{"compound": "Y3Ti2AlO9", "space_group": "P-3m1", "method": "DFT-PBE", "volume [Å3/atom]": 11.3}
{"compound": "Au₂Si", "space_group": "P6₃/mmc, hexagonal", "method": "PET-OMat-S (machine-learned potential)", "remark": "doubtful: it relaxed to a cell whose proportions differ from the given one's by over 8%", "volume [Å3/atom]": 17.3}